Computed values

When a single Cl atom interacting with a perfect free-standing monolayer of 1H-MoS2 (permeation TS) is calculated with r2SCAN+rVV10 (remark: bonds of the sheet break open; new bonds form within the sheet), the net spin magnetic moment μs is 1 Bohr magnetons, the magnitude of the largest atomic moment opposing the main one, in its PAW sphere is 0.38 Bohr magnetons and the largest local magnetic moment (magnitude, within the PAW sphere) is 0.48 Bohr magnetons.

When B on Si's site with added H near the interface of nitrided SiO2 on 4H-SiC(11-20) (distance 1.9 Å from interface 1 into 4H-SiC) is calculated with HSE06 (remark: one site in one model), the total spin moment in charge state 0 is 0.00 Bohr magnetons.

When O on N's site with added H near the interface of Al2O3 on GaN(0001) (0.9 Å into the GaN from interface 1, the Ga face, (0001), of GaN against Al2O3) is calculated with HSE06 (remark: one site in one model), the total spin moment in charge state 0 is 0.00 Bohr magnetons.

We ran HSE06 on an O atom substituting the N of an N dangling bond with two Si back-bonds near the interface of Si2N2O with Si(001) (3.2 Å from interface 2 on the amorphous Si2N2O side) (remark: one site in one model) and found that its total spin moment in charge state 0 is 0.00 Bohr magnetons, its d_min of the O atom (bond to Si, q = 0) is 1.636 Å and its atomic charge of O in the intrinsic atomic orbital basis, charge state 0 is -0.90 e.

We ran HSE06 on a vacant O site near the interface of the Hf0.5Zr0.5O2/SiO2 stack on the (001) face of Si (2.1 Å into the amorphous SiO2 from interface 2, the first interface of SiO2 with Hf0.5Zr0.5O2, at a site bonded to 2 Si) (remark: one site in one model) and found that its total spin moment in charge state 0 is 0.00 Bohr magnetons and its shortest Si···Si separation across the vacancy, charge state 0 is 2.38 Å.

We ran HSE06 on O interstitial near the SiO2–Si(110) interface (1.2 Å deep in the Si from interface 2, bonds to 2 Si at charge 0 vs. 2 Si at charge -2) (remark: one site in one model; its rebonding leaves an atom further out short of a bond; a charge may be bound only by the small cell) and found that its total spin moment in charge state -1 is 1 Bohr magnetons, its d_min of the O atom (bond to Si, q = -1) is 1.665 Å, its atomic charge of O in the intrinsic atomic orbital basis, charge state -1 is -0.94 e and its largest Hirshfeld atomic magnetic moment, on Si, in charge state -1 is 0.24 Bohr magnetons.

When an O vacancy plus H close to the interface between SiO2 and a polar face of GaN (interface 2 between GaN (N face, (000-1)) and amorphous SiO2, 1.4 Å into the SiO2) is calculated with HSE06 (remark: one site in one model; the passivant doesn't stay bonded at the defect), the total spin moment in charge state +1 is 0.00 Bohr magnetons, the d_min of the H atom (bond to N, q = +1) is 1.015 Å and the atomic charge of H in the intrinsic atomic orbital basis, charge state +1 is 0.30 e.

When an extra Rh atom in amorphous SiOₓ with x = 1.75 (charge +3, mean over cells' lowest sites) is calculated with r2SCAN (remark: the glass is a bond-switching model; charge or spin leaves the guest in some cells; an electronic state is unsure), the total spin moment M_tot is 0.0 Bohr magnetons.

When a near-interface interstitial H atom in the HfO2-on-GaAs(110) stack (0.0 Å into the GaAs from interface 2, the lower (110) face of GaAs against HfO2, bonded to 1 H at charge +1, bonded to 1 Hf at charge -1) is calculated with HSE06 (remark: one site in one model), the total spin moment in charge state -1 is 0.00 Bohr magnetons, the d_min of the H atom (bond to Hf, q = -1) is 1.872 Å and the atomic charge of H in the intrinsic atomic orbital basis, charge state -1 is -0.27 e.

When a regular Si-Si bond with added 2 F near the interface of SiO2 on Si0.5Ge0.5(001) strained to Si (1.6 Å into the Si0.5Ge0.5 from interface 1) is calculated with HSE06 (remark: one site in one model), the total spin moment in charge state +1 is 1 Bohr magnetons and the largest Hirshfeld atomic magnetic moment, on Ge, in charge state +1 is 0.52 Bohr magnetons.

We ran HSE06 on Pt on Si's site near the interface of pseudomorphic Si0.75Ge0.25 on Si(001) (1.9 Å into the Si from interface 1, at a site bonded to 4 Si) (remark: one site in one model) and found that its total spin moment in charge state +2 is 0.00 Bohr magnetons, its d_min of the Pt atom (bond to Si, q = +2) is 2.364 Å and its atomic charge of Pt in the intrinsic atomic orbital basis, charge state +2 is 0.26 e.

We ran HSE06 on interstitial In atom in the vicinity of the a-Al2O3/a-InGa3Zn2O8 interface (5.7 Å into the amorphous InGa3Zn2O8 from interface 2, bonded to 6 O at charge +3, bonded to 1 In + 3 O at charge +1) (remark: one site in one model) and found that its total spin moment in charge state +1 is 0.00 Bohr magnetons, its d_min of the In atom (bond to O, q = +1) is 2.217 Å and its atomic charge of In in the intrinsic atomic orbital basis, charge state +1 is 0.70 e.